First-principles data

Mo-substituted ZnO (P63mc, Zn-site dopant fraction 2.08%, dopant density 8.8×10²⁰ cm⁻³), regularly spaced neutral dopants, constrained to the pristine r2SCAN cell, no SO coupling; r2SCAN (remark: not checked against measurements); mean energy of the third-lowest minority-spin Mo d level in the conduction band (above the valence band edge): 3.93 eV; bottom of the third-lowest minority-spin Mo d level in the conduction band (above the valence band edge): 3.74 eV; top of the third-lowest minority-spin Mo d level in the conduction band (above the valence band edge): 4.23 eV; filling of the third-lowest minority-spin Mo d level in the conduction band: 0.0 %; share on Mo of the third-lowest minority-spin Mo d level in the conduction band: 49 %